Crystal & System & Functional & Remark & Result \\
\hline
Si$_{40}$C$_{44}$H$_{60}$ model of a-SiC:H at 42 at% H & reaction Si-C + CH3OH → Si-OCH3 + H-C of one molecule with one Si-C bond, 1.89 Å bond (low-product choice), Si attacked with 4 C neighbours, leaving C with 1 H and 3 Si neighbours at 84°, 113° and 116° to the bond & transition-state theory on r2SCAN+rVV10 & not checked against measurements; the glass is a bond-switching model; may be several orders of magnitude too high; no tunnelling or back reaction & base-10 logarithm of the unimolecular rate constant in s⁻¹ for reaction of the pre-reactive complex at 25 °C -16.1; log10 per-bond rate (s⁻¹, equilibrated with 1 bar of gas, 25 °C) -25.9 \\
diffusion of subsurface C toward the Sc-terminated ScSi(010) surface & axes c < a < b, 1.7 C atoms/nm², from its most stable site 2.15 to 4.3 Å deep to that up to 2.15 Å deep & rev-vdW-DF2 + harmonic transition-state theory & not checked against measurements; run without spin, though it may be magnetic & log10 k (k in s⁻¹) at 200 °C -4.1; log10 k (k in s⁻¹) at 300 °C -1.1; log10 k (k in s⁻¹) at 400 °C 1.0 \\